First-principles data

HSE06 predicts that Cu$_4$C$_4$N$_4$SeS$_3$ (Cm, monoclinic) has an avg. NN distance (S) of 1.657 Å and an avg. NN distance (Se) of 1.815 Å. PBEsol gives La$_4$SeS$_3$O$_4$ (Cm, monoclinic) an avg. NN distance (S) of 2.159 Å and an avg. NN distance (Se) of 2.248 Å.